Crystal  Space group  Case  Method  Lattice constant a [Å]  Lattice constant c [Å]  Density [g/cm³]  Mean distance to the nearest neighbour [Å]  Shortest distance from Fe to its first shell of neighbours [Å]  Longest distance from Fe to its first shell of neighbours [Å]
iron palladium (FePd)  R-3m, #166  -1% equibiaxial strain in (10-10)  DFT-PBE  2.742  12.93  9.704  2.667  2.667  2.742